| crystal | case | theory | remark | result |
|---|---|---|---|---|
| the reaction SiH(CH3)3* → SiH(CH3)2* + CH3* on Ru(0001) precovered with 5.9 Cl per nm² | 1.02 nm² cell | harmonic transition-state theory on rev-vdW-DF2 | this method missed its lab check on clean surfaces' barriers; the barrier may be too high, as the path starts above the reactants' lowest state; any barrier to entering the layer is left out; only an estimate, as no saddle converged; may be too fast, as any rise to the separated fragments isn't counted | log10 of the reactive sticking probability at 300 °C, assuming no blocking by the layer -5.9 |
| surface reaction MoO2I2_ads → MoO2I_ads + I_ads on Mo(321) with 5.4 × 10¹⁴ cm⁻² of preadsorbed I | 1.11 nm² cell | harmonic transition-state theory on r2SCAN+rVV10//rev-vdW-DF2 | the same calculation in rev-vdW-DF2 missed its lab check on clean surfaces' barriers; the saddle has no imaginary mode on a rigid slab; the layer rearranges into a higher form than its reference, and a lower one may exist; may be too fast, as any rise to the separated fragments isn't counted | log10 of the reactive sticking probability at 300 °C, assuming no blocking by the layer 0.0 |
| Rh–acac bond scission in Rh(acac)(CO)2* yielding Rh(CO)2* + acac* on Rh(111) precovered by 15.9 Zn per nm² | 1.57 nm² cell, acac: acetylacetonate | harmonic transition-state theory on RPBE//rev-vdW-DF2 | the saddle is mainly another motion than the bond's breaking; may be too fast, as any rise to the separated fragments isn't counted | log10 of the fraction of gas-phase collisions with the surface that lead to reaction at 300 °C -13.4 |
| reaction Ir(EtCp)(chd)* → Ir(cyclo[C(CHCH3)CHCHCHCH])(chd)* + H* on Ir(111) precovered with 5.6 NH per nm² | 1.61 nm² cell, chd: 1,3-cyclohexadiene | harmonic transition-state theory on optB88-vdW//rev-vdW-DF2 | the same calculation in rev-vdW-DF2 missed its lab check on clean surfaces' barriers; the barrier may be too high, as the path starts above the reactants' lowest state; counts from the reactant's rearranged layer; the top may be too high, as its layer is in a higher form than the reactant's; the search may have missed a lower arrangement of the layer; may be too fast, as any rise to the separated fragments isn't counted | log10 of the reactive sticking probability at 300 °C, assuming no blocking by the layer -9.1 |